Simulation summary

Ga4 Pd1 Pt2 Sr1 (space group R-3m, no. 166) by r²SCAN => mean Bader atomic volume of strontium 20.2 Å3, mean Bader atomic volume of palladium 15.9 Å3, mean Bader atomic volume of platinum 24.0 Å3, mean Bader atomic volume of gallium 16.2 Å3
C8H7NS (space group P21) by r²SCAN+rVV10 => mean Bader atomic volume of carbon 10.9 Å3, mean Bader atomic volume of hydrogen 6.3 Å3, mean Bader atomic volume of nitrogen 21.4 Å3, mean Bader atomic volume of sulfur 24.9 Å3
Bi4 Ga1 Sr4 (space group P4₂/nmc, no. 137) by r²SCAN+rVV10 => mean Bader atomic volume of strontium 22.0 Å3, mean Bader atomic volume of gallium 20.1 Å3, mean Bader atomic volume of bismuth 54.4 Å3
La1 Ru1 Si3 (space group I4mm, no. 107) by r²SCAN => mean Bader atomic volume of lanthanum 20.3 Å3, mean Bader atomic volume of ruthenium 20.9 Å3, mean Bader atomic volume of silicon 16.5 Å3
Mg1 Sc1 Ti1 Zr1 (space group P4mm, no. 99) by r²SCAN => mean Bader atomic volume of scandium 16.6 Å3, mean Bader atomic volume of magnesium 18.3 Å3, mean Bader atomic volume of zirconium 30.3 Å3, mean Bader atomic volume of titanium 22.4 Å3
CsMgAlH6 (space group Imma) by r²SCAN => mean Bader atomic volume of cesium 34.5 Å3, mean Bader atomic volume of magnesium 5.9 Å3, mean Bader atomic volume of aluminum 4.6 Å3, mean Bader atomic volume of hydrogen 11.5 Å3
MgCm2IrO6 (space group P21/c) by r²SCAN => mean Bader atomic volume of magnesium 4.4 Å3, mean atomic basin volume of curium from Bader analysis 16.2 Å3, mean Bader atomic volume of iridium 11.9 Å3, mean Bader atomic volume of oxygen 11.9 Å3
Al3 Ga4 Mg1 (space group Pmma, no. 51) by r²SCAN => mean Bader atomic volume of magnesium 6.1 Å3, mean Bader atomic volume of gallium 21.1 Å3, mean Bader atomic volume of aluminum 15.4 Å3
Fe2 Mg3 Y4 (space group P2/m, no. 10) by r²SCAN => mean Bader atomic volume of yttrium 21.3 Å3, mean Bader atomic volume of magnesium 25.2 Å3, mean Bader atomic volume of iron 31.1 Å3
C1 Ga1 Ti3 (space group P4/mbm, no. 127) by r²SCAN => mean Bader atomic volume of titanium 10.9 Å3, mean Bader atomic volume of gallium 24.9 Å3, mean Bader atomic volume of carbon 13.6 Å3
Cl2 Pb2 S1 (space group P-3m1, no. 164) by r²SCAN+rVV10 => mean Bader atomic volume of lead 24.4 Å3, mean Bader atomic volume of sulfur 29.3 Å3, mean Bader atomic volume of chlorine 31.8 Å3
C₇H₁₅BF₃N₃O₃S (space group P-1, no. 2) by r²SCAN+rVV10 => mean Bader atomic volume of fluorine 14.7 Å3
HfNbB4 (space group Immm) by r²SCAN => mean Bader atomic volume of hafnium 11.0 Å3, mean Bader atomic volume of niobium 11.9 Å3, mean Bader atomic volume of boron 8.6 Å3
NbAl2 (space group Cmcm) by r²SCAN => mean Bader atomic volume of niobium 19.7 Å3, mean Bader atomic volume of aluminum 14.6 Å3
Ni1 Sn1 (space group P6/mmm, no. 191) by r²SCAN => mean Bader atomic volume of nickel 12.9 Å3, mean Bader atomic volume of tin 21.1 Å3
YSc2Rh (space group Immm) by r²SCAN => mean Bader atomic volume of yttrium 22.5 Å3, mean Bader atomic volume of scandium 16.4 Å3, mean Bader atomic volume of rhodium 34.8 Å3
Ba1 F8 La2 (space group P4/mmm, no. 123) by r²SCAN => mean Bader atomic volume of barium 24.7 Å3, mean Bader atomic volume of lanthanum 18.2 Å3, mean Bader atomic volume of fluorine 16.1 Å3
RbKTl2Br4 (space group P2/m) by r²SCAN+rVV10 => mean Bader atomic volume of rubidium 28.4 Å3, mean Bader atomic volume of potassium 22.4 Å3, mean Bader atomic volume of thallium 33.7 Å3, mean Bader atomic volume of bromine 44.0 Å3
Cu2 Ti1 (space group Cmcm, no. 63) by r²SCAN => mean Bader atomic volume of titanium 10.5 Å3, mean Bader atomic volume of copper 14.4 Å3
C₇H₁₄ClN₁₀O₆Sm (space group P-1, no. 2) by r²SCAN+rVV10 => mean Bader atomic volume of samarium 15.2 Å3, mean Bader atomic volume of carbon 6.2 Å3, mean Bader atomic volume of oxygen 15.1 Å3, mean Bader atomic volume of nitrogen 13.1 Å3, mean Bader atomic volume of hydrogen 4.1 Å3, mean Bader atomic volume of chlorine 31.0 Å3
Y2Pt4Zn3Al (space group P-4m2) by r²SCAN => mean Bader atomic volume of yttrium 15.5 Å3, mean Bader atomic volume of platinum 25.7 Å3, mean Bader atomic volume of zinc 13.2 Å3, mean Bader atomic volume of aluminum 7.3 Å3
In2 P4 Sr3 (space group Pnnm, no. 58) by r²SCAN+rVV10 => mean Bader atomic volume of strontium 19.5 Å3, mean Bader atomic volume of indium 21.4 Å3, mean Bader atomic volume of phosphorus 34.5 Å3
Ag2 Ba6 Ir1 Pd1 (space group R3, no. 146) by r²SCAN => mean Bader atomic volume of barium 37.7 Å3, mean Bader atomic volume of iridium 44.8 Å3, mean Bader atomic volume of palladium 45.2 Å3, mean Bader atomic volume of silver 53.4 Å3
YPt2ZnAl (space group I-4m2) by r²SCAN => mean Bader atomic volume of yttrium 15.0 Å3, mean Bader atomic volume of platinum 28.0 Å3, mean Bader atomic volume of zinc 13.3 Å3, mean Bader atomic volume of aluminum 6.8 Å3
Ir3 Nb1 W2 (space group P4/mmm, no. 123) by r²SCAN => mean Bader atomic volume of niobium 12.8 Å3, mean Bader atomic volume of tungsten 13.0 Å3, mean Bader atomic volume of iridium 17.4 Å3
Co5 P2 Zr1 (space group Immm, no. 71) by r²SCAN => mean Bader atomic volume of zirconium 13.0 Å3, mean Bader atomic volume of cobalt 10.9 Å3, mean Bader atomic volume of phosphorus 13.1 Å3
Nb1 O4 Sb1 (space group Cm, no. 8) by r²SCAN => mean Bader atomic volume of niobium 9.7 Å3, mean Bader atomic volume of antimony 20.8 Å3, mean Bader atomic volume of oxygen 15.2 Å3
Ca1 Ni3 P2 (space group C2/m, no. 12) by r²SCAN => mean Bader atomic volume of calcium 12.5 Å3, mean Bader atomic volume of nickel 11.7 Å3, mean Bader atomic volume of phosphorus 17.3 Å3
Na2 O7 Si3 (space group P2₁/c, no. 14) by r²SCAN => mean Bader atomic volume of sodium 9.3 Å3, mean Bader atomic volume of silicon 2.8 Å3, mean Bader atomic volume of oxygen 18.4 Å3
C7H6O4S3 (space group P21/c) by r²SCAN+rVV10 => mean Bader atomic volume of carbon 8.4 Å3, mean Bader atomic volume of hydrogen 6.0 Å3, mean Bader atomic volume of oxygen 15.5 Å3, mean Bader atomic volume of sulfur 25.0 Å3
Gd1 O3 Sc1 (space group R-3c, no. 167) by r²SCAN => mean Bader atomic volume of gadolinium 15.2 Å3, mean Bader atomic volume of scandium 7.9 Å3, mean Bader atomic volume of oxygen 13.3 Å3
Ac1 H5 Os1 (space group Cmcm, no. 63) by r²SCAN => mean Bader atomic volume of actinium 22.9 Å3, mean Bader atomic volume of osmium 18.6 Å3, mean Bader atomic volume of hydrogen 6.8 Å3